Computed values

Calculations on TiWB₂ [Pmc2₁] with PBEsol+DMFT yield a computed bandgap energy of 0.00 eV.
With HSE06, we obtain for the (100) surface of ScCoC2 [P4/nmm] (8.3 Å film) a computed bandgap energy of 0.00 eV.
Calculations on a (110)-oriented Mo₂RuCu surface [P4mm] (9.0 Å film) with HSE06 yield a computed bandgap energy of 0.00 eV.
Calculations on Sb₄STe₅ [Cm] with LDA (remark: doubtful: the gap is so narrow that the bands may be crossed or inverted) yield a computed bandgap energy of 0.11 eV.
With HSE06, we obtain for a (0001)-oriented Co₃Zn₂Ge₂ surface [R3̄m] (6.4 Å film) a computed bandgap energy of 0.00 eV.
With HSE06, we obtain for a (112̄0)-oriented Ru₂Ni₂Cu₃ surface [R3m] (3.9 Å film) a computed bandgap energy of 0.00 eV.
Calculations on the (100) surface of Zr4TiIn3 [I4/mmm] (4.3 Å film) with HSE03 yield a computed bandgap energy of 0.00 eV.
Calculations on a thin film exposing the (112̄0) face of IrCu₃Al₆ (about 8 Å thick, with Co for the outermost Al) with PBEsol yield a computed bandgap energy of 0.00 eV.